formula & case & theory & remark & result \\
\hline
bare Si(100), with buckled dimers (p(2×2)) & reaction BCl3 → BCl2* + Cl* (dissociative adsorption), 1.18 nm² supercell & r2SCAN+rVV10 & this method missed its lab check on barriers; no saddle was found & activation barrier (from the start of the path) 0.00 eV \\
•Si≡C3 defect near the Al$_2$O$_3$/4H-SiC(0001) interface & 0.9 Å deep in 4H-SiC, interface 1, Si-face (0001) 4H-SiC/Al$_2$O$_3$ & DFT-HSE06 & one site in one model; this method failed its lab check & optical transition level for charge 0 → -1 above E$_V$ of 4H-SiC 3.29 eV; energy gained by relaxing the defect in charge state -1 from the geometry of charge state 0 0.77 eV; optical transition level for charge -1 → 0 above E$_V$ of 4H-SiC 1.49 eV; energy gained by relaxing the defect in charge state 0 from the geometry of charge state -1 1.03 eV; configuration-coordinate difference ΔQ between the 0 and -1 charge states 2.3 amu^½ Å \\
amorphous Al2O3 with 7.2 OH per nm² & reaction [C8H17S]* + MoCl5 → Cl* + [C8H17S]MoCl4 at a full inhibitor layer of 1-octanethiol (bound by OctSH + OH* → C8H17S* + H2O; 4.5 per nm²), less one molecule per cell,, 1.11 nm² cell & optB88-vdW//r2SCAN+rVV10 & not checked against measurements; one patch of a glass that a learned potential made; the slab has a lower form & reaction energy between isolated reactants and isolated products 0.20 eV \\
a free-standing (100) film of 6 cation layers cut from antipolar orthorhombic (Pbca) Hf0.5Zr0.5O2 & indexed on a 10.0 × 5.2 × 5.1 Å cell, Hf and Zr in alternate planes, with 2 H2O taken up on each face per 27 Å² cell & HSE06 on r2SCAN+rVV10 geometries & not checked against measurements; sensitive to the arrangement of H & magnitude of the vacuum potential step across the slab 0.00 eV; ionization potential change ΔI compared with the bare slab (bulk valence band top to vacuum level, both faces averaged) -0.45 eV \\
transition state in the aqueous cleavage of the Si-C bond of SiF-CH2 at a corner of the cage Si4(CH2)6, whose other corners bear H (a cluster model of SiC) by acid hydrolysis with H3O⁺ & 3 further explicit waters, etchant at 1 mol/L, direct path with no adduct; at this point: Si-O forms, Si-C breaks and 4 H transfers & ωB97M-V/SMD//B3LYP-D4 & - & Wiberg bond index (WBI) for the Si-C bond to the departing group 0.31; partial charge on the central Si from IAO population analysis 1.72 e; IAO-derived partial atomic charge on the C being displaced -0.99 e; Wiberg index for the partially formed Si-O bond 0.03 \\
gas-phase dipolar dissociation e⁻ + Ga(OH) → Ga⁺ + OH⁻ + e⁻ & - & r2SCAN-D4//ωB97X-D3(BJ) & not checked against measurements & thermochemical threshold at 0 K 9.17 eV \\
loss of one H atom from adsorbed AlH$_2$I to the Cu(111) surface, leaving AlHI* and H* & - & harmonic transition-state theory on RPBE//rev-vdW-DF2 & an adsorbate has partly split & 300 °C reverse rate constant per site at unit coverages, log10(k/s⁻¹) 11.6 \\
reaction Ru(cymene)(tmm)* → Ru(cyclo[C(C(CH3)2)CHCHC(CH3)CHCH])(tmm)* + H* on Ru(0001) precovered with 5.0 H per nm² & 1.59 nm² cell, cymene: p-cymene, tmm: trimethylenemethane & rev-vdW-DF2 & the search may have missed a lower arrangement of the layer & r(C···H) of the scissile bond in the transition structure 1.44 Å; magnitude of the TS imaginary frequency with the slab atoms held fixed 762 cm⁻¹; q$_{Bader}$(ads) at the TS -0.17 e; ΔZPE‡ (forward) -0.14 eV \\